| Formula | Case | Theory | Remark | AIE [eV] |
|---|---|---|---|---|
| gaseous Ga(NEt2) | name: (diethylamido)gallium | ωB97M-V//ωB97X-D3(BJ) | not checked against measurements | 7.20 |